Relaxed structures from a DFT study of the reaction Rh(CH2CHCHCH2)(Cp)* → Rh(CH2CHCHCH2)* + (Cp)* on Rh(211) precovered with 7.9 O per nm²

They can include metastable forms and reference structures, such as a clean host or a free molecule. Learned potentials proposed many of the starting structures, and made any amorphous part.

A slab (O14Rh120), relaxed in rev-vdW-DF2 with the first 60 atoms held:
134
Lattice="13.4753 0 0 -2.6951 13.2031 0 0 0 25" pbc="T T F"
Rh 6.738 0 6
Rh -0.27 1.32 6
Rh 6.199 2.641 6
Rh -0.808 3.961 6
Rh 5.66 5.281 6
Rh -1.347 6.601 6
Rh 5.121 7.922 6
Rh -1.887 9.242 6
Rh 4.582 10.562 6
Rh -2.426 11.883 6
Rh 2.156 0.44 6.778
Rh 8.624 1.76 6.778
Rh 1.617 3.081 6.778
Rh 8.085 4.401 6.778
Rh 1.078 5.721 6.778
Rh 7.546 7.042 6.778
Rh 0.539 8.362 6.778
Rh 7.007 9.682 6.778
Rh 0 11.002 6.778
Rh 6.468 12.323 6.778
Rh 11.05 0.88 7.556
Rh 4.043 2.2 7.556
Rh 10.511 3.521 7.556
Rh 3.504 4.841 7.556
Rh 9.972 6.161 7.556
Rh 2.965 7.482 7.556
Rh 9.433 8.802 7.556
Rh 2.426 10.122 7.556
Rh 8.894 11.443 7.556
Rh 1.887 12.763 7.556
Rh 0 0 8.334
Rh 6.468 1.32 8.334
Rh -0.539 2.641 8.334
Rh 5.929 3.961 8.334
Rh -1.078 5.281 8.334
Rh 5.39 6.601 8.334
Rh -1.617 7.922 8.334
Rh 4.851 9.242 8.334
Rh -2.156 10.562 8.334
Rh 4.312 11.883 8.334
Rh 8.894 0.44 9.112
Rh 1.887 1.76 9.112
Rh 8.355 3.081 9.112
Rh 1.347 4.401 9.112
Rh 7.816 5.721 9.112
Rh 0.808 7.042 9.112
Rh 7.277 8.362 9.112
Rh 0.27 9.682 9.112
Rh 6.738 11.002 9.112
Rh -0.269 12.323 9.112
Rh 4.312 0.88 9.89
Rh 10.78 2.2 9.89
Rh 3.773 3.521 9.89
Rh 10.241 4.841 9.89
Rh 3.234 6.161 9.89
Rh 9.702 7.482 9.89
Rh 2.695 8.802 9.89
Rh 9.163 10.122 9.89
Rh 2.156 11.443 9.89
Rh 8.624 12.763 9.89
Rh 13.201 1.312 10.636
Rh 12.654 3.956 10.62
Rh 5.115 7.914 10.626
Rh 11.569 9.223 10.641
Rh 4.575 10.574 10.63
Rh -2.424 11.881 10.631
Rh 6.732 0.012 10.659
Rh 6.192 2.648 10.657
Rh 5.641 5.294 10.675
Rh 12.109 6.58 10.697
Rh 2.136 0.43 11.416
Rh 8.623 1.767 11.427
Rh 1.611 3.087 11.424
Rh 8.071 4.403 11.397
Rh 7.517 7.031 11.427
Rh 0.529 8.34 11.39
Rh 7.01 9.684 11.393
Rh -0.021 11 11.44
Rh 6.46 12.337 11.4
Rh 1.04 5.71 11.457
Rh 11.032 0.875 12.241
Rh 4.042 2.168 12.168
Rh 10.473 3.518 12.213
Rh 3.503 4.835 12.158
Rh 9.949 6.173 12.175
Rh 2.946 7.502 12.188
Rh 9.454 8.8 12.201
Rh 2.413 10.105 12.193
Rh 8.901 11.452 12.18
Rh 1.898 12.731 12.184
Rh 12.941 2.608 12.864
Rh 4.902 9.271 12.877
Rh 11.311 10.545 12.942
Rh 6.395 1.332 13.036
Rh 5.855 4.009 13.006
Rh 10.732 13.182 13.032
Rh 12.367 5.172 13.069
Rh 5.385 6.667 13.096
Rh 11.828 7.884 13.083
Rh 4.258 11.854 13.051
Rh 7.737 5.751 13.739
Rh 7.364 8.406 13.706
Rh 0.244 9.646 13.699
Rh 6.76 10.985 13.739
Rh 1.851 1.742 13.815
Rh 8.281 3.125 13.797
Rh 0.75 7.023 13.83
Rh -0.287 12.219 13.834
Rh 8.83 0.469 13.918
Rh 1.333 4.363 13.86
Rh 3.764 3.443 14.413
Rh 4.315 0.84 14.477
Rh 9.666 7.576 14.546
Rh 9.225 10.091 14.493
Rh 11.124 2.393 14.635
Rh 3.159 6.142 14.573
Rh 2.148 11.231 14.591
O 1.002 0.165 14.673
O 7.379 1.612 14.708
Rh 10.086 4.863 14.72
O -0.573 8.206 14.742
O 5.376 11.96 14.683
Rh 8.721 12.761 14.714
O 11.93 4.194 14.806
Rh 3.413 8.796 14.793
O 4.686 7.24 14.912
O 8.195 4.569 15.227
O 2.002 3.078 15.281
O 1.381 5.795 15.262
O 10.193 0.885 15.381
O 0.933 12.546 15.469
O 9.565 11.429 15.735
O 10.283 6.469 15.848
O 3.008 10.189 15.9
